α-cristobalite SiO2(101) with 4.9 NH2 per nm², reaction N-H* + SiH(NMe2)3 → N-SiH(NMe2)2* + HNMe2 (first ligand exchange), 1.63 nm² cell | r2SCAN+rVV10 (remark: not checked against measurements; the surface is metastable, as it has a lower form) | reactant adsorption energy (negative if bound): -0.86 eV | ΔE_rxn (separated reactants → separated products): -0.37 eV | energy of the separated products relative to the separated reactants for the best site identified: -0.53 eV | E(adsorbed products before desorption) − E(separated reactants): -0.87 eV | desorption energy of the gas-phase product: 0.50 eV
bare β-Si3N4(0001), reaction ZrCl4 → ZrCl3* + Cl* (dissociative adsorption), cell area 1.50 nm² | HSE06-D3(BJ)//r2SCAN+rVV10 (remark: not checked against measurements) | reactant adsorption energy (negative if bound): -6.50 eV | energy of reaction from the separated reactants to the product, minimized over the sites tried: -6.91 eV
H-passivated Si(111), reaction GeH3SiH3(g) + H* → SiH3* + GeH4(g) (exchange with a surface group; the molecule's Si atom gives one of its own H atoms to the leaving group, and takes the surface's) at a surface Si atom, cell area 1.15 nm² | HSE06-D3(BJ)//r2SCAN+rVV10 with a CCSD(T) cluster correction (remark: not checked against measurements) | reactant adsorption energy (negative if bound): -0.30 eV | ΔE_rxn (separated reactants → separated products): -0.26 eV | E(adsorbed products before desorption) − E(separated reactants): -0.48 eV | desorption energy of the gas-phase product: 0.22 eV
Ge(100)-(2×1) surface with one OH and one H per dimer (all OH on the same side of the dimer row), etch step (*Ge)2(*GeH)Ge(OH) + H2O(g) → (*Ge)2Ge(OH)2 + *GeH2 (H2O breaking the Ge-Ge dimer bond), at the Ge initially bonded to O at 1.80 Å and to Ge at 2.44, 2.45 and 2.51 Å, breaking its 2.51 Å bond, 1.28 nm² cell | HSE06-D3(BJ)//r2SCAN+rVV10 with a ωB97M-V cluster correction (remark: not checked against measurements) | reactant adsorption energy (negative if bound): -0.62 eV | ΔE_rxn from isolated reactants to product: -0.20 eV